First-principles data

chalcopyrite BeSnAs2 [I-42d] by DFT-HSE06 => theoretical smallest direct band-gap energy Eg,dir 1.51 eV, theoretical band gap including spin-orbit coupling 1.20 eV